Calculated properties

ReWS4 in Cm, monoclinic | PBE+D3(BJ) | average volume per atom 17.2 Å3/atom
MgHg2S3 in P3m1 | DFT (PBEsol) | minimum optical phonon frequency ω_min at the Γ point (imaginary modes negative) 24.06 cm⁻¹
WGeO4 in Pnna, +1% biaxial strain in the (010) plane, other dimensions held | HSE06@PBE | theoretical Eg 2.51 eV
AuKSeO6 in P312, trigonal | GW (G0W0 from PBE) | theoretical direct gap Eg,dir 2.880 eV
GaIn2P2As in Imm2, orthorhombic | DFT-LDA | electron effective mass 0.04 mₑ
Al6GaSb7 in I-4m2, tetragonal | DFT (PBE) (remark: doubtful: it includes the strain energy of another functional's geometry) | ΔHf -0.18 eV/atom
Sn2Ba3As4 in P21/c, monoclinic, +1.2% uniaxial deformation along [001] | DFT-LDA | theoretical direct gap Eg,dir 0.670 eV
stannic oxide, 2D sheet, at the lattice parameters of PtO2 | HSE06 hybrid DFT | electron affinity (EA) 4.99 eV